DFT results

Q: What does DD-PBE0 on HSE06 geometries give for a complex of interstitial fluorine and a vacancy on the gallium sublattice in hexagonal GaN (charge +1, spin 3/2, about C3v symmetry, nucleus: Ga with 4 N at 1.94 to 1.98 Å, 4.94 Å from the atom with the most spin) (remark: a state with opposed spins is lower; the ground state is unsure)?
A: The quadrupole coupling eQVzz/h of ⁶⁹Ga is 10.3 MHz and the net spin on the atom (in its Voronoi cell) is 0.001 electrons.

Task: estimate the r2SCAN on HSE06 geometries result for interstitial carbon in monoclinic Ga2O3 (charge +3, spin 1/2, about Cs symmetry, nucleus: Ga with 4 O at 1.79 to 1.96 Å, 2.68 Å from the atom with the most spin) (remark: this charge is never the stable one).
Answer: quadrupole coupling eQVzz/h of ⁶⁹Ga 43.0 MHz and net spin on the atom (in its Voronoi cell) 0.018 electrons

Q: What does DD-PBE0 on HSE06 geometries give for Sb on Ga's site in InGaZnO4 (space group P2/m) (Ga and Zn ordered in rows, charge +1, spin 1/2, about Cs symmetry, nucleus: Ga with 5 O at 1.85 to 2.24 Å, 3.43 Å from the atom with the most spin, mean of 2 alike) (remark: this charge is never the stable one; the sign means little, as η is near 1)?
A: The quadrupole coupling eQVzz/h of ⁶⁹Ga is -14.9 MHz.